Calculated properties

formula & space group & system & functional & remark & result \\
\hline
Gd3MgAlS7 & P6_3 & - & r²SCAN & - & high-frequency edge of the phonon DOS 490 1/cm; highest Γ-point LO phonon wavenumber 489 1/cm; average phonon frequency 215 1/cm; θD (from mean phonon frequency) 412 K; largest phonon band gap 65 1/cm; ZPE 40.0 meV atom⁻¹ \\
NdAgPb & P63mc & electrons & r2SCAN + SOC & The undoped crystal's own electrons and holes change the coefficient by 10 μV/K or more up to 10²¹ per cm³ at 300 K, up to 10²¹ at 600 K and up to 10²¹ at 900 K, and the second set's often at heavier doping and lower temperature too. Those values hang on the overlap, and on giving electrons and holes the same relaxation time. r2SCAN can close a real gap. In the DFT code and without spin-orbit coupling, HSE06 gives these bands no gap & thermopower S with 1e+18 carriers/cm³ at 900 K -33 uV/K; thermopower S with 1e+19 carriers/cm³ at 900 K -33 uV/K; thermopower S with 1e+20 carriers/cm³ at 900 K -38 uV/K; thermopower S with 1e+21 carriers/cm³ at 900 K -53 uV/K \\
MgGeN2 & I-42d & - & r²SCAN & - & αe 0.592; polaronic binding energy of a conduction electron 56 meV; electron polaron mass 0.28 m₀; Fröhlich coupling constant α for holes 1.31; binding energy of the hole polaron 126 meV; effective longitudinal optical phonon frequency 94 meV \\
rock-salt LaAs & Fm-3m & - & HSE06 + SOC & - & intrinsic carrier density at 300 K 3e+19 cm^-3; intrinsic carrier density at 600 K 4.6e+19 cm^-3; intrinsic carrier density at 900 K 7e+19 cm^-3 \\